First-principles data

Within DFT (PBE), the (100) surface plane of MnLaAs [P4/nmm] (thickness t = 4.0 Å) (remark: doubtful) is found to have a density of states within about 0.2 eV of the Fermi energy of 0.314 states/eV per atom and a spin polarisation near the Fermi level of 19.21 %.
The (001) surface plane of chromium [Im-3m] (thickness t = 5.6 Å) was studied in DFT-LDA (remark: doubtful), where its density of states within about 0.2 eV of the Fermi energy equals 1.498 states/eV per atom.
The (110) surface of MnFe2Ni3 [Pmmm] (6.1 Å film) was studied in DFT (r2SCAN), where its density of states within about 0.2 eV of the Fermi energy equals 0.782 states/eV per atom, its spin polarisation near the Fermi level equals -64.60 % and its highest spin magnetic moment among all atomic sites equals 3.809 μB.
Within r²SCAN+rVV10, the (110) surface plane of RuCo [P4/mmm] (thickness t = 10.8 Å) is found to have a density of states within about 0.2 eV of the Fermi energy of 1.164 states/eV per atom, a spin polarisation near the Fermi level of -4.57 % and a highest spin magnetic moment among all atomic sites of 1.860 μB.
Within DFT (PBE), the (111) surface of NiSi2 [Fm-3m] (15.7 Å film) is found to have a density of states within about 0.2 eV of the Fermi energy of 0.328 states/eV per atom.
Within DFT (PBE), the (110) surface plane of B2 FeCo (thickness t = 9.9 Å) is found to have a density of states within about 0.2 eV of the Fermi energy of 0.644 states/eV per atom, a spin polarisation near the Fermi level of -56.91 % and a highest spin magnetic moment among all atomic sites of 2.826 μB.
Within BLYP, the (010) surface plane of Nb2SC [Imm2] (thickness t = 4.8 Å) is found to have a density of states within about 0.2 eV of the Fermi energy of 0.729 states/eV per atom.
ordered Zr0.5Ti0.5Si [Pmc21] was studied in optB88-vdW, where its density of states within about 0.2 eV of the Fermi energy equals 0.310 states/eV per atom.
TlGaSeTe [P63mc] was studied in r²SCAN+rVV10 (remark: doubtful), where its density of states within about 0.2 eV of the Fermi energy equals 0.067 states/eV per atom.
The (110) surface of PtSn4 [Ccce] (5.6 Å film) was studied in DFT (PBEsol), where its density of states within about 0.2 eV of the Fermi energy equals 0.420 states/eV per atom.
Within DFT-LDA, the (110) surface plane of AlCuNi [F-43m] (thickness t = 7.9 Å) is found to have a density of states within about 0.2 eV of the Fermi energy of 0.546 states/eV per atom.
Within DFT (PBEsol), Ru2Pt [Immm] is found to have a density of states within about 0.2 eV of the Fermi energy of 0.782 states/eV per atom and an average vF of 5.039 10⁵ m/s.
Within DFT (PBE), the (111) surface plane of fcc copper (thickness t = 16.4 Å) is found to have a density of states within about 0.2 eV of the Fermi energy of 0.309 states/eV per atom.
Within WC, divanadium nitride [I41/amd] is found to have a density of states within about 0.2 eV of the Fermi energy of 0.878 states/eV per atom.
Within DFT (PBE), the (110) surface plane of Heusler Co2FeGe (thickness t = 6.1 Å) (remark: doubtful) is found to have a density of states within about 0.2 eV of the Fermi energy of 0.735 states/eV per atom and a spin polarisation near the Fermi level of -31.63 %.
The (100) surface of D022 VNi3 [I4/mmm] (8.7 Å film) was studied in DFT (r2SCAN), where its density of states within about 0.2 eV of the Fermi energy equals 1.046 states/eV per atom.
Within DFT (PBE), the (100) surface plane of InPd2Sb [Pmma] (thickness t = 5.3 Å) is found to have a density of states within about 0.2 eV of the Fermi energy of 0.446 states/eV per atom.
Within DFT (PBE), the (100) surface plane of NiTiSi2 [Pmn21] (thickness t = 5.7 Å) is found to have a density of states within about 0.2 eV of the Fermi energy of 0.713 states/eV per atom.
The (10-10) surface plane of indium [P63/mmc] (thickness t = 8.6 Å) was studied in optB88-vdW, where its density of states within about 0.2 eV of the Fermi energy equals 0.494 states/eV per atom.
A (0001)-oriented slab of tungsten disilicide (approximately 9 Å thick, with Mo on the outermost W sites) was studied in DFT (PBE), where its density of states within about 0.2 eV of the Fermi energy equals 0.481 states/eV per atom.
B2CTe [P3m1] was studied in DFT (r2SCAN), where its density of states within about 0.2 eV of the Fermi energy equals 0.196 states/eV per atom and its average vF equals 6.549 10⁵ m/s.
Bi2Sb2As3Br3 [Cm] was studied in PBE+D3(BJ), where its density of states within about 0.2 eV of the Fermi energy equals 0.264 states/eV per atom.
Within DFT-LDA, the (10-10) surface plane of L11 CuNi (thickness t = 4.2 Å) is found to have a density of states within about 0.2 eV of the Fermi energy of 1.324 states/eV per atom.
Within DFT-LDA, the (11-20) surface of PbGeCSi [R3m] (7.6 Å film) (remark: doubtful) is found to have a density of states within about 0.2 eV of the Fermi energy of 0.157 states/eV per atom.
The (110) surface plane of ordered Na0.5Li0.5O2 [P2/m] (thickness t = 7.6 Å) was studied in PBE+D3(BJ), where its density of states within about 0.2 eV of the Fermi energy equals 0.970 states/eV per atom.
Within DFT (PBE), the (10-10) surface of NiAs-type VP [P63/mmc] (5.3 Å film) is found to have a density of states within about 0.2 eV of the Fermi energy of 0.971 states/eV per atom.
Within DFT (PBEsol), the (111) surface plane of purple plague (AuAl2) [Fm-3m] (thickness t = 3.5 Å) is found to have a density of states within about 0.2 eV of the Fermi energy of 0.398 states/eV per atom.
The (010) surface plane of NiCoMn2P2 [P21/m] (thickness t = 3.4 Å) was studied in DFT (PBEsol), where its density of states within about 0.2 eV of the Fermi energy equals 0.715 states/eV per atom, its spin polarisation near the Fermi level equals -21.33 % and its highest spin magnetic moment among all atomic sites equals 2.896 μB.
ordered Sn0.5Ge0.5Se2 [P2/m] was studied in revPBE+D3(BJ) (remark: doubtful), where its density of states within about 0.2 eV of the Fermi energy equals 0.122 states/eV per atom.
The (110) surface plane of L21 SnMnNi2 (thickness t = 4.2 Å) was studied in DFT (PBEsol), where its density of states within about 0.2 eV of the Fermi energy equals 0.795 states/eV per atom, its spin polarisation near the Fermi level equals -18.61 % and its highest spin magnetic moment among all atomic sites equals 3.577 μB.
Within revPBE, a sheet of 1T-CrTe2 [P-3m1] (2 layers) is found to have a density of states within about 0.2 eV of the Fermi energy of 0.576 states/eV per atom, a spin polarisation near the Fermi level of 47.95 % and a highest spin magnetic moment among all atomic sites of 2.718 μB.
Within DFT (PBEsol), the (110) surface plane of β-PbLi (thickness t = 12.4 Å) is found to have a density of states within about 0.2 eV of the Fermi energy of 0.339 states/eV per atom.